Computed values

crystal & method & remark & energy change on forming the dimer from two monomers, per dimer [eV] \\
\hline
gaseous InF2Br & ωB97M-V//r²SCAN+rVV10 & only r2SCAN+rVV10 has a lab check's verdict & -2.09 \\
gaseous AlF2(C2H5) & r²SCAN+rVV10 & - & -2.17 \\